{"compound": "Hf3ZnN", "space_group": "Cmcm", "method": "r²SCAN+rVV10", "density [g/cm³]": 12.65, "energy above competing phases [meV/atom]": -48, "cohesive energy [eV/atom]": 6.32, "states at Fermi level [per eV per atom]": 0.61}
{"compound": "ScGe", "space_group": "Fm-3m", "system": "no spin", "method": "r2SCAN", "formation energy [eV/atom]": -0.61}
{"compound": "Sc2C (scandium carbide)", "space_group": "P-3m1, no. 164", "method": "r2SCAN", "shear modulus [GPa]": 35, "Young's modulus [GPa]": 91}
{"compound": "Ti3Ge2 (titanium germanide)", "space_group": "P4/mbm, no. 127", "method": "PBEsol", "bulk modulus [GPa]": 144}
{"compound": "Pd8ZnSb2 (palladium zinc antimonide)", "space_group": "Immm, no. 71", "system": "(123) surface plane", "method": "RPBE", "adsorption energy of H by RPBE [eV]": -0.30, "adsorption energy of S by RPBE [eV]": -0.784, "adsorption energy of H less that of S by RPBE [eV]": 0.48}
{"compound": "Sr14Sn3As12", "space_group": "R3", "method": "r2SCAN", "density [g/cm³]": 4.77, "energy above competing phases [meV/atom]": -22, "cohesive energy [eV/atom]": 3.61}
{"compound": "Fe19Si12O48", "space_group": "P-1, no. 2", "system": "(1-10) surface plane", "method": "r2SCAN", "surface energy [J/m2]": 0.85}
{"compound": "AgGa2AsSe2", "space_group": "I-4m2, no. 119", "method": "r²SCAN+rVV10", "density [g/cm³]": 5.57, "energy above competing phases [meV/atom]": 24, "cohesive energy [eV/atom]": 3.42}
{"compound": "Mg4VO5 (magnesium vanadium oxide)", "space_group": "I4/m, no. 87", "system": "start: r²SCAN", "method": "spin-polarised G0W0@r²SCAN", "margin from the conduction edge up to the lowest empty d level by G0W0 from r2SCAN [eV]": 1.60}
{"compound": "Sr3AlAs3 (strontium aluminum arsenide)", "space_group": "Cmce, no. 64", "method": "r²SCAN+rVV10", "formation energy [eV/atom]": -1.28}
{"compound": "Ag2SiTe3", "space_group": "Imm2, no. 44", "method": "r²SCAN+rVV10", "formation energy [eV/atom]": -0.04}
{"compound": "CuHgInTe3", "space_group": "Cm", "method": "HSE06 with spin-orbit coupling where it matters, averaged at 300 K, over all directions", "mean hole mass in HSE06 [mₑ]": 0.39}